DFT results

monoclinic hafnia, Fe$_\text{Hf}$, total magnetization (μB): 5 for q = -1, 4 for q = -2; r2SCAN (remark: such barriers missed their lab check, and real ones can be far lower); classical barrier to electron trapping by the defect in charge state -1, from configuration-coordinate curves: 0.14 eV; Marcus barrier height for electron trapping at the defect with charge -1: 0.13 eV